Computed values

formula & space group & case & method & remark & result \\
\hline
MgAg4As2 & R-3m & - & DFT (r2SCAN) & - & B$_{0}$ 76 GPa \\
LiAc$_{3}$Mn$_{2}$O$_{9}$ & P$\bar{3}$m1 & - & r²SCAN+U & - & total magnetic moment per atom 0.00 μB per atom \\
ScRuIn3 & Pm-3m & 99Ru Mössbauer spectrum & DFT (r2SCAN) & - & Ru isomer shift relative to Ru metal -0.63 mm/s; nuclear quadrupole coupling constant of ruthenium 0.05 mm/s; V$_{zz}$(Ru) 0.66 ×10²¹ V/m²; EFG asymmetry parameter η at the Ru site 0.00 \\
Y$_{2}$Zn & Pnma & - & DFT (r2SCAN) & - & B$_{0}$ 54 GPa \\
LaMoMnSi$_{2}$ & I$\bar{4}$m2 & - & r²SCAN with spin–orbit coupling & - & magnetic anisotropy energy density 1.57 MJ/m³; magnetic anisotropy energy (MAE) 0.92 meV per magnetic atom; anisotropy field 15 T; dimensionless magnetic hardness (κ) 5.36; theoretical limit of the magnetic energy product (BH)_max 14 kJ/m³; spin-only magnetisation 0.26 T \\
Ca$_{2}$IrPdP$_{2}$ & Pmc2$_{1}$ & - & DFT (r2SCAN) & - & ΔE$_{f}$ -1.07 eV atom⁻¹ \\
FrRbTe$_{5}$ & Cm & - & r²SCAN+rVV10 & - & m$_{h}$* (∥ b) 0.24 m0; m$_{h}$* (10° from c*) 0.49 m0; hole mass 10° off the a-axis 0.98 m0 \\
Tb$_{3}$Ni$_{13}$B$_{2}$ & P6/mmm & - & DFT (r2SCAN) & - & modulus of rigidity 82.7 GPa; Young modulus 214 GPa; Poisson ratio 0.29; theoretical density 9.30 g cm⁻³; K 170 GPa; elastic anisotropy index Aᵁ 0.05 \\
LaCo$_{2}$C$_{2}$ & I4/mmm & - & DFT (r2SCAN) & - & ΔE$_{f}$ -0.14 eV atom⁻¹ \\
La$_{2}$RhZn$_{16}$ & R3m & - & DFT (r2SCAN) & metallic, and in good metals electrons carry most of the heat & Pugh ratio (K/G) 2.00; compressional wave velocity 4.42 km s⁻¹; transverse sound velocity 2.42 km s⁻¹; average speed of sound 2.70 km s⁻¹; Debye temperature 317 K; minimum lattice thermal conductivity 0.80 W/(m K) \\
Tl2MnCrBr6 & I4/m & - & r²SCAN+U+rVV10 & - & total magnetic moment per atom 0.00 μB per atom \\
LaCu$_{9}$Zn$_{2}$ & I4$_{1}$/amd & - & DFT (r2SCAN) & - & La 5d PDOS at E$_{F}$ (states/eV/La atom) 1.27; La 4f PDOS at E$_{F}$ (states/eV/La atom) 0.10; Cu 3d PDOS at E$_{F}$ (states/eV/Cu atom) 0.12; Zn 3d PDOS at E$_{F}$ (states/eV/Zn atom) 0.009 \\